vdW-DF-C09 gives HfGeO4 (hafnium germanate) [P-4m2] a calculated electronic band gap of 1.07 eV.
PBEsol+SOC predicts that ZrN (zirconium nitride) [P63/mmc] has an average DOS within approximately ±0.2 eV of the Fermi level of 0.373 states/eV per atom and a mean Fermi speed of 4.624 10⁵ m/s.
PBE gives CdScGaC2 [P-4m2] a softest optical mode frequency at q = 0 (negative if unstable) of -114.1 cm^-1.
PBEsol predicts that HfSiO4 (hafnium silicate) [F-43m] (-2.4% biaxial strain in (001), no Poisson relaxation) has an energy relative to the unstrained structure of 19.87 meV per atom and a mean in-plane stress (negative in compression) of -6.032 GPa.
PBEsol gives a sheet of SnGeSb4S8 (remark: doubtful) an electron affinity (EA) of 6.20 eV.
PBE gives ZnIn2GeO6 [R-3] an average volume per atom of 11.6 Å³ per atom.
LAK gives Ge2Sb2Te5 (GST) [Cm] (remark: doubtful: it includes the strain energy of another functional's geometry) a formation energy of 0.05 eV/atom. Experimentally, Ge2Sb2Te5 (layered tetradymite-like, P-3m1) has a formation enthalpy of -96.16 kJ/mol (298 K, silver-saturated, extrapolated from 455-505 K, EMF of galvanic cells).
PBE gives PbBi [Pm-3m] a density of 10.80 g/cm3, a mean NN distance of 3.463 Å, a lattice parameter a of 3.999 Å and a shortest distance between lead and a neighbouring atom of 3.463 Å.
PET-OMat-S (machine-learned potential) gives Ti4NbN5 [R-3m] a formation energy of -1.61 eV/atom.
CHGNet 0.3.0 (machine-learned potential) predicts that Ru5Pt3Ag2 [Cmmm] (+1.5% [100] uniaxial strain) has an energy relative to the unstrained structure of 0.526 meV per atom and a σ (uniaxial, tension positive) of 0.753 GPa.
LDA gives Ta7WC6Si2 [Cm] an average DOS within approximately ±0.4 eV of the Fermi level of 0.383 states/eV per atom.
r²SCAN+D3(BJ) predicts that ZrPtSe4 [P2/m] has a density of 7.128 g/cm3, a mean NN distance of 2.574 Å, a lattice parameter a of 6.062 Å, a cell length b of 3.758 Å, a c of 6.161 Å and a cell angle beta (conventional cell) of 92.17 °.
MACE-MPA-0 (machine-learned potential) predicts that Zn2HgS3 [P3m1] (remark: without LO-TO splitting) has a highest Γ-point phonon frequency of 311 cm^-1.
PBE predicts that Sc2Ru3Ni3C2 [P-4m2] (-1% equibiaxial strain in (001)) has a lattice parameter a of 3.933 Å, a c of 8.053 Å, a density of 7.910 g/cm3, a mean NN distance of 2.130 Å, a distance from ruthenium to the closest atom in its first coordination shell of 1.968 Å and a largest Ru–ligand distance in the first coordination shell of 2.106 Å.
PBEsol predicts that AlGaAs2 [P-4m2] (lattice fixed to that of AlGaP2) (remark: doubtful) has an electron effective mass of 0.34 m0.
GLLB-SC gives orthorhombic zinc germanium nitride [Pna21] (-1.5% equibiaxial strain in (100)) a calculated electronic band gap of 2.87 eV. In experiments on unstrained ZnGeN2 (Pna21), the band gap is 3.2 eV.
TPSS gives La2RuFeSi2 [P-4m2] (remark: doubtful: it includes the strain energy of another functional's geometry) a formation energy of -0.66 eV/atom.
PBE gives MnFeNi2 [I-4m2] (+1.2% biaxial strain in the (001) plane) (remark: not the ground state) an average DOS within approximately ±0.2 eV of the Fermi level of 0.934 states/eV per atom, a mean Fermi speed of 2.341 10⁵ m/s, a spin polarization ratio near the Fermi energy of -14.17 % and a maximum local spin moment of 2.979 μ_B.
r²SCAN gives zinc gallate spinel an average volume per atom of 10.3 Å³ per atom.
PBE+D3(BJ) gives Na2Au2PbGe [Cm] (+3% equibiaxial strain in (001)) an average DOS within approximately ±0.2 eV of the Fermi level of 0.279 states/eV per atom.
PBE gives GaAl3O6 [R3] (under +5.4% shear between [11-20] and [0001]) an electron effective mass of 0.38 m0.
PBE+D3(BJ) gives Bi6Te5Se [P3m1] (-3% equibiaxial strain in (0001)) an energy relative to the unstrained structure of 12.72 meV per atom and a mean in-plane stress (negative in compression) of -2.115 GPa.
PBE gives Ba2SiN2Cl2 [C2/m] (remark: doubtful) a hole effective mass mh* harmonically averaged over directions of 2.399 m0.
PW91 gives AlZrTaC3 [C2/m] an average DOS within approximately ±0.4 eV of the Fermi level of 0.213 states/eV per atom and a relative energy E_rel (reference: Imm2 ordering) of 13.05 meV per atom.